HSE06 on r2SCAN+rVV10 geometries predicts that a free-standing (101) film of 8 cation layers cut from polar orthorhombic (Pca21) ZrO2 (polar axis c, with 1 × (NH2⁻ added on the positive face and H⁺ added on the negative face) per 37 Å² cell) (remark: not checked against measurements; the bare film is only metastable; sensitive to the arrangement of H) has a shift in bulk-based ionization potential from the bare-slab value (averaged over both surfaces) of -0.57 eV.